Calculated properties

Compound, Space group, Functional, Remark, Result
La₃MnBi₅, P6₃/mcm, DFT-PBE, -, energy of formation -0.64 eV/atom
Cs₄SnF₆, Cm, DFT-HSE06, -, calculated least direct gap 4.77 eV
SmZn₃, R3̄m, DFT-PBE, -, volume 18.9 Å³/atom
Mo₂Cr₃Si, P6₃/mmc, DFT-r2SCAN, the magnetic order is undecided, largest atomic moment 0.26 μB; magnetisation 0.00 T; size of the spin polarisation at Fermi level 1 %; lead of parallel spins over the best other order 0.0 meV per magnetic atom
Cs2Cu3Te2F, R-3m, DFT-PBE, -, volume 33.9 Å³/atom
ordered Cs₀.₅K₁.₅Se, P3̄m1, DFT-r2SCAN, -, net moment 0.00 μB/atom
Pb₂YF₇, C2/c, r²SCANh, -, volume 14.1 Å³/atom
LiMn3O6, Cm, DFT-r2SCAN, -, density 4.68 g/cm³; energy above competing phases 7 meV/atom; cohesive energy 4.93 eV/atom